Simulation summary

At the r²SCAN+rVV10 level, magnesium ditelluride (MgTe2) (Pbca) (temperature: 300) shows a largest principal value of the r2SCAN BTE lattice thermal conductivity tensor at 300 K of 3.09 W/(m K), an isotopically pure average lattice thermal conductivity at 300 K (r2SCAN, BTE) of 3.18 W/(m K), a four-phonon contribution to the total scattering rate of heat-carrying phonons at 300 K (BTE, r2SCAN) of 18.4 %, a phonon mean free path at which the normalized cumulative κ_L reaches 0.5 (BTE with r2SCAN, T = 300 K) of 30.0 nm, an aa component of the lattice thermal conductivity tensor at 300 K (BTE with r2SCAN force constants) of 3.09 W/(m K) and a r2SCAN lattice thermal conductivity κ_L in the b direction at 300 K from the phonon Boltzmann equation of 3.01 W/(m K).
At the DFT-r2SCAN level, YSi3O (P-3m1) (temperature: 300) shows a largest principal value of the r2SCAN BTE lattice thermal conductivity tensor at 300 K of 20.32 W/(m K), an isotopically pure average lattice thermal conductivity at 300 K (r2SCAN, BTE) of 15.59 W/(m K), a four-phonon contribution to the total scattering rate of heat-carrying phonons at 300 K (BTE, r2SCAN) of 4.4 %, a phonon mean free path at which the normalized cumulative κ_L reaches 0.5 (BTE with r2SCAN, T = 300 K) of 37.3 nm, an aa component of the lattice thermal conductivity tensor at 300 K (BTE with r2SCAN force constants) of 20.32 W/(m K) and a r2SCAN lattice thermal conductivity κ_L in the b direction at 300 K from the phonon Boltzmann equation of 20.32 W/(m K).
According to DFT-r2SCAN, ZnCd2MgSb4 (Pc) (temperature: 300) has a largest principal value of the r2SCAN BTE lattice thermal conductivity tensor at 300 K of 1.37 W/(m K), an isotopically pure average lattice thermal conductivity at 300 K (r2SCAN, BTE) of 1.21 W/(m K), a four-phonon contribution to the total scattering rate of heat-carrying phonons at 300 K (BTE, r2SCAN) of 10.3 %, a phonon mean free path at which the normalized cumulative κ_L reaches 0.5 (BTE with r2SCAN, T = 300 K) of 88.0 nm, an aa component of the lattice thermal conductivity tensor at 300 K (BTE with r2SCAN force constants) of 1.11 W/(m K) and a r2SCAN lattice thermal conductivity κ_L in the b direction at 300 K from the phonon Boltzmann equation of 1.16 W/(m K).
According to r²SCAN+rVV10, Pb2RbCs (I4_1/acd) (temperature: 300) has a largest principal value of the r2SCAN BTE lattice thermal conductivity tensor at 300 K of 0.24 W/(m K), an isotopically pure average lattice thermal conductivity at 300 K (r2SCAN, BTE) of 0.21 W/(m K), a four-phonon contribution to the total scattering rate of heat-carrying phonons at 300 K (BTE, r2SCAN) of 11.6 %, a phonon mean free path at which the normalized cumulative κ_L reaches 0.5 (BTE with r2SCAN, T = 300 K) of 18.3 nm, an aa component of the lattice thermal conductivity tensor at 300 K (BTE with r2SCAN force constants) of 0.20 W/(m K) and a r2SCAN lattice thermal conductivity κ_L in the b direction at 300 K from the phonon Boltzmann equation of 0.20 W/(m K).
According to r²SCAN+rVV10, germanium disulfide (GeS2) (P-4m2) (temperature: 300) has a largest principal value of the r2SCAN BTE lattice thermal conductivity tensor at 300 K of 37.45 W/(m K), an isotopically pure average lattice thermal conductivity at 300 K (r2SCAN, BTE) of 26.74 W/(m K), a four-phonon contribution to the total scattering rate of heat-carrying phonons at 300 K (BTE, r2SCAN) of 8.0 %, a phonon mean free path at which the normalized cumulative κ_L reaches 0.5 (BTE with r2SCAN, T = 300 K) of 54.4 nm, an aa component of the lattice thermal conductivity tensor at 300 K (BTE with r2SCAN force constants) of 37.45 W/(m K) and a r2SCAN lattice thermal conductivity κ_L in the b direction at 300 K from the phonon Boltzmann equation of 37.45 W/(m K).
At the DFT-r2SCAN level, BiNiCoZr2BaSb2 (P3m1) (temperature: 300) shows a largest principal value of the r2SCAN BTE lattice thermal conductivity tensor at 300 K of 5.29 W/(m K), an isotopically pure average lattice thermal conductivity at 300 K (r2SCAN, BTE) of 4.74 W/(m K), a four-phonon contribution to the total scattering rate of heat-carrying phonons at 300 K (BTE, r2SCAN) of 4.0 %, a phonon mean free path at which the normalized cumulative κ_L reaches 0.5 (BTE with r2SCAN, T = 300 K) of 35.3 nm, an aa component of the lattice thermal conductivity tensor at 300 K (BTE with r2SCAN force constants) of 5.29 W/(m K) and a r2SCAN lattice thermal conductivity κ_L in the b direction at 300 K from the phonon Boltzmann equation of 5.29 W/(m K).
According to DFT-r2SCAN, ScYO2S (P3m1) (temperature: 300, grain: 20) has a largest principal value of the r2SCAN BTE lattice thermal conductivity tensor at 300 K of 10.06 W/(m K), an isotopically pure average lattice thermal conductivity at 300 K (r2SCAN, BTE) of 9.08 W/(m K), a four-phonon contribution to the total scattering rate of heat-carrying phonons at 300 K (BTE, r2SCAN) of 4.7 %, a phonon mean free path at which the normalized cumulative κ_L reaches 0.5 (BTE with r2SCAN, T = 300 K) of 25.8 nm, an aa component of the lattice thermal conductivity tensor at 300 K (BTE with r2SCAN force constants) of 10.06 W/(m K) and a r2SCAN lattice thermal conductivity κ_L in the b direction at 300 K from the phonon Boltzmann equation of 10.06 W/(m K).
According to DFT-r2SCAN, zinc-blende aluminum nitride (temperature: 300, grain: 20) has a largest principal value of the r2SCAN BTE lattice thermal conductivity tensor at 300 K of 312.65 W/(m K), an isotopically pure average lattice thermal conductivity at 300 K (r2SCAN, BTE) of 312.98 W/(m K), a four-phonon contribution to the total scattering rate of heat-carrying phonons at 300 K (BTE, r2SCAN) of 2.0 %, a phonon mean free path at which the normalized cumulative κ_L reaches 0.5 (BTE with r2SCAN, T = 300 K) of 169.9 nm, an aa component of the lattice thermal conductivity tensor at 300 K (BTE with r2SCAN force constants) of 312.65 W/(m K) and a r2SCAN lattice thermal conductivity κ_L in the b direction at 300 K from the phonon Boltzmann equation of 312.65 W/(m K). Experimentally, AlN (P63mc) has a thermal conductivity of 285 W/(m K) (300 K).
At the r²SCAN+rVV10 level, Ga4AuAg3Te8 (P222_1) shows a largest principal value of the r2SCAN BTE lattice thermal conductivity tensor at 300 K of 0.57 W/(m K).
According to DFT-r2SCAN, NbGaMg2O6 (R3) (temperature: 300) has a largest principal value of the r2SCAN BTE lattice thermal conductivity tensor at 300 K of 4.75 W/(m K), an isotopically pure average lattice thermal conductivity at 300 K (r2SCAN, BTE) of 4.64 W/(m K), a four-phonon contribution to the total scattering rate of heat-carrying phonons at 300 K (BTE, r2SCAN) of 12.0 %, a phonon mean free path at which the normalized cumulative κ_L reaches 0.5 (BTE with r2SCAN, T = 300 K) of 29.2 nm, an aa component of the lattice thermal conductivity tensor at 300 K (BTE with r2SCAN force constants) of 4.75 W/(m K) and a r2SCAN lattice thermal conductivity κ_L in the b direction at 300 K from the phonon Boltzmann equation of 4.75 W/(m K).
According to DFT-r2SCAN, Al3MgSiAs5 (C222_1) (temperature: 300) has a largest principal value of the r2SCAN BTE lattice thermal conductivity tensor at 300 K of 35.26 W/(m K), an isotopically pure average lattice thermal conductivity at 300 K (r2SCAN, BTE) of 31.97 W/(m K), a four-phonon contribution to the total scattering rate of heat-carrying phonons at 300 K (BTE, r2SCAN) of 11.4 %, a phonon mean free path at which the normalized cumulative κ_L reaches 0.5 (BTE with r2SCAN, T = 300 K) of 321.4 nm, an aa component of the lattice thermal conductivity tensor at 300 K (BTE with r2SCAN force constants) of 25.12 W/(m K) and a r2SCAN lattice thermal conductivity κ_L in the b direction at 300 K from the phonon Boltzmann equation of 35.26 W/(m K).
According to DFT-r2SCAN, magnesium nitride (Mg3N2) (Pbcn) (temperature: 300) has a largest principal value of the r2SCAN BTE lattice thermal conductivity tensor at 300 K of 10.68 W/(m K), an isotopically pure average lattice thermal conductivity at 300 K (r2SCAN, BTE) of 10.66 W/(m K), a four-phonon contribution to the total scattering rate of heat-carrying phonons at 300 K (BTE, r2SCAN) of 2.7 %, a phonon mean free path at which the normalized cumulative κ_L reaches 0.5 (BTE with r2SCAN, T = 300 K) of 33.7 nm, an aa component of the lattice thermal conductivity tensor at 300 K (BTE with r2SCAN force constants) of 9.88 W/(m K) and a r2SCAN lattice thermal conductivity κ_L in the b direction at 300 K from the phonon Boltzmann equation of 10.68 W/(m K).